Calculated properties

Formula	Space group	System	measured	Theory	Result
trigonal NiAsO3	No. 162	-	-	r2SCAN+U	calculated least direct gap 2.96 eV
BaSr4	R-3m	-	-	r2SCAN meta-GGA	volume 59.1 Å³ per atom
Sm-type terbium	-	(01-15)-oriented surface	Tb (P63/mmc): work function 3 eV (photoemission)	r2SCAN+rVV10	work function 3.13 eV
chalcopyrite copper gallium sulfide	No. 122	-	-	derived from AMSET without the carriers' screening of phonons (r2SCAN's bands fitted to HSE06's, with spin-orbit coupling), and from the phonons' Boltzmann equation (r2SCAN)	peak figure of merit with holes at 600 K for the lattice scaled from 300 K 0.217
Sr3Al3NbSi2O14	P321	-	-	r2SCAN0	static dielectric constant 10.8
monoclinic Hf8ON2	No. 12	(100)-oriented surface	-	r2SCAN meta-GGA	surface energy 2.12 J/m²
Ba3Mo2O9	C2/c	-	-	HSEsol	electronic permittivity 4.38; lowest optical vibration at Γ 39 cm⁻¹; highest vibration at Γ, with the longitudinal shift 912 cm⁻¹
kotulskite (PdTe)	P63/mmc	(10-10) surface	-	r2SCAN meta-GGA	work function 4.93 eV